First-principles data

compound & case & method & remark & molecular E_ads, negative for exothermic adsorption [eV] \\
\hline
bare W(110) surface & tetrakis(ethylmethylamido)hafnium adsorbed on a full inhibitor layer of acetic acid (bound by AcOH → C2H3O2* + ½ H2; 7.4 per nm²), lateral cell area: 1.48 nm² & r2SCAN+rVV10 & not checked against measurements & -0.69 \\
bare Mo(110) surface & dicarbonyl(methylcyclopentadienyl)(nitrosyl)molybdenum adsorbed on a full inhibitor layer of (dimethylamino)trimethylsilane (bound by SiMe3(NMe2) → SiC5H14N* + ½ H2; 2.0 per nm²), lateral cell area: 1.54 nm² & optB88-vdW//r2SCAN+rVV10 & not checked against measurements; it binds more strongly between the inhibitors & -0.66 \\
a-Si₃N₄ with 4.3 NH₂/nm² and 4.3 NH/nm² & bis(ethylcyclopentadienyl)ruthenium adsorbed on a full inhibitor layer of butylamine (bound by BuNH2 → C4H11N*; 1.7 per nm²), lateral cell area: 1.16 nm² & ωB97M-V//r2SCAN+rVV10 & not checked against measurements; one patch of a glass that a learned potential made; the reference layer relaxed to a lower form; the slab has a lower form & -1.29 \\
bare Cu(111) & tricarbonyl(trimethylenemethane)ruthenium adsorbed on a full inhibitor layer of aniline (bound by aniline → C6H6N* + ½ H2; 5.4 per nm²), less one molecule per cell,, 1.48 nm² cell & r2SCAN+rVV10 & not checked against measurements & -0.47 \\
amorphous HfO₂ film surface with an areal OH density of 6.7/nm² & tetrakis(dimethylamido)hafnium adsorbed on a full inhibitor layer of hexafluoroacetylacetone (enol) (bound by Hhfac + OH* → C5HO2F6* + H2O; 2.5 per nm²), lateral cell area: 1.19 nm² & r2SCAN+rVV10 & not checked against measurements; one patch of a glass that a learned potential made & -0.68 \\
bare Ru(0001) surface & tetrakis(dimethylamido)hafnium adsorbed on a full inhibitor layer of C6H6 (bound by C6H6 → C6H6*; 2.5 per nm²), less one molecule per cell,, lateral cell area: 1.57 nm² & rev-vdW-DF2//r2SCAN+rVV10 & not checked against measurements; the inhibitors move aside, over an unknown barrier & -0.67 \\
amorphous SiO₂ film surface with an areal OH density of 4.1/nm² & tricarbonyl(trimethylenemethane)ruthenium adsorbed on a full inhibitor layer of butylphosphonic acid (bound by BuPO3H2 + OH* → PC4H10O3* + H2O; 3.4 per nm²), less one molecule per cell,, lateral cell area: 1.45 nm² & ωB97M-V//r2SCAN+rVV10 & not checked against measurements; one patch of a glass that a learned potential made; the slab has a lower form & -0.81 \\
bare TiN(100) & MoCl5 adsorbed on a full inhibitor layer of butanethiol (bound by BuSH → C4H9S* + ½ H2; 5.6 per nm²), less one molecule per cell,, 1.78 nm² cell & r2SCAN+rVV10 & not checked against measurements; the adsorbed precursor is ionized, so this holds only at about one per cell; the reference layer relaxed to a lower form & -1.16 \\
amorphous Al2O3 with 7.2 OH per nm² & MoOCl4 adsorbed on a full inhibitor layer of butylphosphonic acid (bound by BuPO3H2 + OH* → PC4H10O3* + H2O; 5.4 per nm²), less one molecule per cell,, 1.11 nm² cell & r2SCAN+rVV10 & not checked against measurements; includes a rearrangement of the surface; one patch of a glass that a learned potential made; the reference layer relaxed to a lower form; the slab has a lower form & -1.00 \\